When ZnBi (No. 61) is calculated with PBE, the mean density of states in a window of roughly ±0.4 eV centred on EF is 0.164 states/eV per atom.
When HfNbC2 (No. 59) is calculated with PBE, the length of lattice vector a is 3.219 Å, the unit-cell edge length b is 4.566 Å, the lattice constant c is 6.451 Å, the crystallographic density Dx is 10.35 g/cm³, the avg. NN distance rNN is 2.262 Å and the shortest nearest-neighbor distance is 2.248 Å.
When N substituting for O in normal spinel Zn2SnO4 (Fd-3m) (12.5% N) is calculated with B3LYP (remark: doubtful), the calculated widest DOS gap near the Fermi level EF is 0.419 eV.
We ran PBE on the (100) surface of WMoSi4 (C2/m) (3.9 Å film) (remark: doubtful: it includes the strain energy of another functional's geometry) and found that its surface energy per unit area is 2.48 J m-2.
When the (11-20) surface of LiCuClBr (P3m1) (15.5 Å film) is calculated with r2SCAN+D3(BJ), the electron affinity χ is 2.86 eV.
We ran rev-vdW-DF2 on a 2D sheet of CdCl2-type cobaltous chloride (1 layer) and found that its electron affinity χ is 6.27 eV.
When Pd6Te5Se (No. 155) is calculated with AM05 (remark: doubtful: it includes the strain energy of another functional's geometry), the formation energy referenced to the P63/mmc phases of PdSe and PdTe is 6.691 meV/atom.
We ran PBEsol on PtPdTe4 (No. 12) and found that its shortest nearest-neighbor distance is 2.685 Å.
We ran HSE06 on HgS (P63mc) and found that its calculated band gap is 0.47 eV. When HgS (phase not stated) is measured, the band gap is 2.0 eV (pigment vermilion).
We ran PBEsol on the (110) RuNiAgAl2 surface (No. 107) (6.3 Å film) and found that its work function is 4.73 eV.
We ran PBEsol on the (001) Mn2Fe3 surface (No. 69) (9.9 Å film) and found that its surface energy per unit area is 3.00 J m-2.
We ran PBEsol on Ru2PAs (No. 31) and found that its volume is 14.0 Å3/atom.